Calculated properties

compound, case, functional, remark, result
SiCl₃OC(CH₃)(CHC(CH₃)(O))* → acac* + SiCl₃* on the Si-terminated IrSi(011) surface (b < a < c), acac: acetylacetonate, harmonic transition-state theory on optB88-vdW//rev-vdW-DF2, the same calculation in rev-vdW-DF2 missed its lab check on barriers, "log10(k_rev/s⁻¹) at 300 °C, per site at unit coverages -5.5; log10 of the reaction probability per gas-surface collision at 300 °C -1.0"
bond scission of adsorbed Co(CH₂CHCH₂)(CO)₃ that gives Co(CO)₃* and CH₂CHCH₂* on the Si-terminated (111) surface of CoSi₂, -, harmonic transition-state theory on optB88-vdW//rev-vdW-DF2, the same calculation in rev-vdW-DF2 missed its lab check on barriers; DFT didn't follow the whole path, "log10(k_rev/s⁻¹) at 300 °C, per site at unit coverages -6.6; log10 of the reaction probability per gas-surface collision at 300 °C -6.4"
dissociation of adsorbed SiH₂OC(CH₃)(CHC(CH₃)(O)) into acac* and SiH₂* on Rh(111), acac: acetylacetonate, harmonic transition-state theory on rev-vdW-DF2, "this method missed its lab check on barriers; a bond is so stretched that an adsorbate may be little more than its pieces; only an estimate, as no saddle converged; a reactant or product has no intact minimum", "log10(k_rev/s⁻¹) at 300 °C, per site at unit coverages 5.8"
reaction Al(CH₃)₃Br* + TiBr₃* → Al(CH₃)₂Br* + Ti(CH₃)Br₃* on the Al-terminated Al₃Ti(110) surface, -, harmonic transition-state theory on optB88-vdW//rev-vdW-DF2, "the same calculation in rev-vdW-DF2 missed its lab check on barriers; an adsorbate has partly split; close to its periodic image, so may depend on the cell's size; the saddle is only one stage's, and another may be higher; DFT didn't follow the whole path", "log10(k_rev/s⁻¹) at 300 °C, per site at unit coverages 7.7"
*SiF₂I₂ → *SiF₂I + *I on the Ni/Si-terminated NiSi(111) facet, -, harmonic transition-state theory on RPBE//rev-vdW-DF2, -, "log10(k_rev/s⁻¹) at 300 °C, per site at unit coverages -3.0; log10 of the reaction probability per gas-surface collision at 300 °C -9.6"
reaction Ni(PF3)4* → Ni(PF3)3* + PF3* on Al/Ni-terminated NiAl(110) precovered with 4.9 Al(CH3) per nm², surface cell area 1.64 nm², harmonic transition-state theory on RPBE//rev-vdW-DF2, "only an estimate, as no saddle converged", "log10(k_rev/s⁻¹) at 300 °C, per site at unit coverages 5.9"
elementary step star-C4(ads) → CCC(ads) + C(ads) on the Si termination of NbSi₂(101̄2), star-C4: three bare carbon atoms around a fourth, harmonic transition-state theory on RPBE//rev-vdW-DF2, the surface itself rearranges; a lower minimum than the products' lies just after the saddle, "log10(k_rev/s⁻¹) at 300 °C, per site at unit coverages 5.8"
Zn(C₂H₅)₂F* + MoF₄* → Mo(C₂H₅)F₄* + Zn(C₂H₅)F* on Mo(110), -, harmonic transition-state theory on r2SCAN+rVV10//rev-vdW-DF2, "the same calculation in rev-vdW-DF2 missed its lab check on barriers; the barrier may be far too high, as the path may not begin at the reactant's lowest pose; only an estimate, as no saddle converged", "log10(k_rev/s⁻¹) at 300 °C, per site at unit coverages 5.0"
reaction Si3H8* → SiH3SiH2SiH2* + H* on Si-terminated ZrSi2(021) (axes c < a < b), -, harmonic transition-state theory on RPBE//rev-vdW-DF2, -, "log10(k_rev/s⁻¹) at 300 °C, per site at unit coverages 0.2; log10 of the reaction probability per gas-surface collision at 300 °C -10.2"
reaction Ru(C2H5)Cp(CO)* → Ru(C2H5)(Cp)* + CO* on Ru(10-11), -, harmonic transition-state theory on rev-vdW-DF2, "this method missed its lab check on barriers; the barrier may be far too high, as the path may not begin at the reactant's lowest pose; the path may not begin at the reactant's pose", "log10(k_rev/s⁻¹) at 300 °C, per site at unit coverages 4.0"
CH₃C(ads) → CH₃(ads) + C(ads) on mixed-terminated (Al/Sc) Al₃Sc(111), -, harmonic transition-state theory on optB88-vdW//rev-vdW-DF2, the same calculation in rev-vdW-DF2 missed its lab check on barriers; an adsorbed atom has sunk below the surface, "log10(k_rev/s⁻¹) at 300 °C, per site at unit coverages -5.0"
*SiCl₃CH₃ → *SiCl₂CH₃ + *Cl on the Co/Si-terminated CoSi(100) facet, -, harmonic transition-state theory on rev-vdW-DF2, this method missed its lab check on barriers; DFT didn't follow the whole path, "log10(k_rev/s⁻¹) at 300 °C, per site at unit coverages 1.4; log10 of the reaction probability per gas-surface collision at 300 °C -1.1"